{"formula": "HfO2", "sg": "Pca21", "case": "Ti on Hf's site next to interstitial O", "xc": "HSE06", "remark": "Ti_Hf–O_i(-6) may not be converged", "binding energy (positive if they attract) (Ti_Hf(-2) + O_i(-2) + 2 e⁻ → Ti_Hf–O_i(-6)) [eV]": 0.02}
{"formula": "monoclinic zirconium dioxide", "sg": "No. 14", "case": "N-Y pair (NO–YZr)", "xc": "r²SCAN", "binding energy (positive if they attract) (N_O(+5) + Y_Zr(-1) → N_O–Y_Zr(+4)) [eV]": 1.16, "binding energy (positive if they attract) (N_O(+4) + Y_Zr(-1) → N_O–Y_Zr(+3)) [eV]": 1.00, "binding energy (positive if they attract) (N_O(+2) + Y_Zr(-1) → N_O–Y_Zr(+1)) [eV]": 0.56, "binding energy (positive if they attract) (N_O(-1) + Y_Zr(-1) → N_O–Y_Zr(-2)) [eV]": -0.34}